Computed values

AlPdZr (P63/mmc, #194)
functional: r²SCAN
calculated band gap: 0.00 eV

H2NO5Pr (P21, #4)
functional: r2SCAN+rVV10
remark: 4f levels left out
E_hull: 0.0 meV per atom
volumetric mass density: 4.20 g/cc

CoIrLa8Pd2 (P2/m, #10)
functional: r²SCAN
orbital-resolved DOS at EF for La 5d (eV⁻¹ per La atom): 0.85
orbital-resolved DOS at EF for La 4f (eV⁻¹ per La atom): 0.082
orbital-resolved DOS at EF for Co 3d (eV⁻¹ per Co atom): 0.23
orbital-resolved DOS at EF for Ir 5d (eV⁻¹ per Ir atom): 0.11
orbital-resolved DOS at EF for Pd 4d (eV⁻¹ per Pd atom): 0.095

C12H32N2O20P4Sn6 (P-1, #2)
functional: r2SCAN+rVV10
hole band mass in a direction inclined at 4° to [100]: 3.3 mₑ
hole eff. mass (15° from [01−1]): 20 mₑ